Calculated properties

SnAgTlTe$_{2}$ (C2/m, no. 12) by r2SCAN+rVV10 => ρ 7.76 g/cm³, cohesive energy per atom 2.99 eV atom⁻¹, electronic density of states at the Fermi level N(E$_{F}$) 0.093 per eV per atom
ThGeTe (P4/nmm, no. 129) by r2SCAN+rVV10 => ρ 8.75 g/cm³, ΔE vs. competing phases 44 meV/atom, cohesive energy per atom 5.38 eV atom⁻¹, electronic density of states at the Fermi level N(E$_{F}$) 0.20 per eV per atom; vs experiment: ThGeTe (tetragonal): density = 8.97 g/cm³ (powder, X-ray density)